Simulation summary

With RPBE//rev-vdW-DF2, we obtain for the (010) surface of TiSi2 (Fddd) (outer planes as cut: Si/Ti/Si/Si at depths of 0.0/0.7/1.4/2.1 Å, axes: 4.8 × 8.3 × 8.5 Å) (remark: not checked against measurements) a WF of 4.40 eV. Experiment gives TiSi2 (Fddd) a work function of 3.95 eV.

With PBEsol, we obtain for the crystal surface cut parallel to the (6 5 1̄) plane of NiAl (Pm3̄m) (unreconstructed, vicinal to (110)) (remark: not checked against measurements) a WF of 4.72 eV.

With optB88-vdW//rev-vdW-DF2, we obtain for the (101) surface of VAl₃ (I4/mmm) (outer planes as cut: Al/Al/Al/V at depths of 0.0/0.9/1.7/2.6 Å, axes: 3.8 × 3.8 × 8.3 Å) (remark: not checked against measurements) a WF of 4.74 eV.

Calculations on the (5 -1 1) surface of Ir (Fm-3m) (unreconstructed, vicinal to (100)) with RPBE on rescaled PBEsol geometries (remark: not checked against measurements) yield a WF of 5.20 eV.

With r²SCAN+rVV10//rev-vdW-DF2, we obtain for the (110) surface of Al₃Ti (I4/mmm) (outer planes as cut: AlTi/Al2/AlTi/Al2 at depths of 0.0/1.4/2.7/4.1 Å, axes: 3.8 × 3.8 × 8.6 Å) (remark: not checked against measurements) a WF of 4.27 eV.

Calculations on the (102) surface of PtSi (Pnma) (outer planes as cut: Si/Si/Pt/Si at depths of 0.0/0.1/0.3/0.4 Å, axes: 5.7 × 3.6 × 6.0 Å) with RPBE//rev-vdW-DF2 (remark: not checked against measurements) yield a WF of 4.87 eV. Experiment gives PtSi (Pnma) a work function of 4.97 eV.

Calculations on the (111) surface of Cu (Fm3̄m) (16.5 Å slab, relaxed in the 1×1 cell, cut between atomic planes 2.06 Å apart) with r2SCAN yield a WF of 4.85 eV. In experiments on the (111) surface of Cu (Fm-3m), the work function is 4.9 eV (single crystal, (111) face, photoemission).

With rev-vdW-DF2, we obtain for the (10-11) surface of NbSi2 (P6422) (outer planes as cut: NbSi/Nb/NbSi/Si at depths of 0.0/0.6/1.2/1.7 Å) (remark: not checked against measurements) a WF of 4.14 eV. In experiments on NbSi2 (P6222), the work function is 4.2 eV.

With RPBE//rev-vdW-DF2, we obtain for the (110) surface of NiSi (Pnma) (outer planes as cut: Si/Ni2/Si/Si at depths of 0.0/0.5/1.0/1.4 Å, axes: 5.2 × 3.4 × 5.6 Å) (remark: not checked against measurements) a WF of 4.58 eV. When NiSi (Pnma) is measured, the work function is 4.82 eV.

Calculations on the (101) surface of Al3Ta (I4/mmm) (outer planes as cut: Al/Ta/Al/Al at depths of 0.0/0.9/1.8/2.6 Å, axes: 3.8 × 3.8 × 8.6 Å) with r²SCAN+rVV10//rev-vdW-DF2 (remark: not checked against measurements) yield a WF of 4.57 eV. When Al3Ta (phase not stated) is measured, the work function is 3 eV (1500 K, approximate).

Calculations on the (210) surface of RhAl (Pm3̄m) (outer planes as cut: Al/Rh/Al/Rh at depths of 0.0/0.7/1.3/2.0 Å) with optB88-vdW//rev-vdW-DF2 (remark: not checked against measurements) yield a WF of 4.31 eV.

Calculations on the (110) surface of CoSi (P2₁3) (outer planes as cut: Si/CoSi/Co/Co at depths of 0.0/0.6/1.2/1.5 Å) with optB88-vdW//rev-vdW-DF2 (remark: not checked against measurements) yield a WF of 5.16 eV. Measurements on CoSi (P213) find a work function of 4.87 eV (polycrystal).

Calculations on Co(0001) with 25% of its top-layer atoms replaced by Zn with r²SCAN+rVV10 (remark: the added element's arrangement is assumed) yield a WF of 4.88 eV.

With r²SCAN+rVV10//rev-vdW-DF2, we obtain for the (101̄0) surface of TaSi₂ (P6₄22) (outer planes as cut: Ta/Si2/Si/Ta2 at depths of 0.0/0.7/1.3/2.1 Å) (remark: not checked against measurements) a WF of 3.89 eV. In experiments on TaSi2 (P6222), the work function is 4.71 eV (298 K).

With RPBE, we obtain for W(110) with 25% of its top-layer atoms replaced by Sb (remark: the added element's arrangement is assumed) a WF of 4.19 eV.

With RPBE//rev-vdW-DF2, we obtain for the (310) surface of PtAl₂ (Fm3̄m) (remark: not checked against measurements) a WF of 4.16 eV.

With LDA on rescaled PBEsol geometries, we obtain for the (011̄4) surface of Ti (P6₃/mmc) (unreconstructed, vicinal to (0001)) (remark: not checked against measurements) a WF of 3.91 eV. Experimentally, Ti (hcp, P63/mmc) has a work function of 4.17 eV (298.15 K).

With RPBE, we obtain for the (110) surface of Mo a WF of 4.43 eV.

With RPBE//rev-vdW-DF2, we obtain for the (012) surface of Rh₂Si (Pnma) (outer planes as cut: Si/Rh/Rh/Rh2 at depths of 0.0/0.2/0.3/0.9 Å, axes: 5.5 × 3.9 × 7.4 Å) (remark: not checked against measurements) a WF of 4.61 eV.

Calculations on the (011) surface of RhSi (Pnma) (outer planes as cut: Si2/Si2/Rh2/Rh2 at depths of 0.0/1.1/1.8/2.1 Å, axes: 5.6 × 3.1 × 6.4 Å) with rev-vdW-DF2 (remark: not checked against measurements) yield a WF of 4.60 eV.

With LDA on rescaled PBEsol geometries, we obtain for the (110) surface of Ta (Im-3m) (unreconstructed) (remark: not checked against measurements) a WF of 4.99 eV. When it is measured, the work function is 4.82 eV (bcc, single crystal, (110) face).

With r²SCAN+rVV10//rev-vdW-DF2, we obtain for the (211) surface of CuAl₂ (I4/mcm) (outer planes as cut: Cu/Al/Al/Al at depths of 0.0/0.2/0.5/0.7 Å, axes: 6.0 × 6.0 × 4.9 Å) (remark: not checked against measurements) a WF of 4.24 eV.

With r²SCAN+rVV10//rev-vdW-DF2, we obtain for the (100) surface of Mo₅Si₃ (I4/mcm) (outer planes as cut: Mo2/Si2/Mo2/Mo2 at depths of 0.0/0.9/1.4/1.9 Å, axes: 9.7 × 9.7 × 4.9 Å) (remark: not checked against measurements) a WF of 4.02 eV.

With optB88-vdW//rev-vdW-DF2, we obtain for the (20-21) surface of Pd2Si (P-62m) (outer planes as cut: Pd/Pd/Si/Pd at depths of 0.0/0.6/0.7/1.0 Å) (remark: not checked against measurements) a WF of 4.98 eV. When Pd2Si (P-62m) is measured, the work function is 5.1 eV.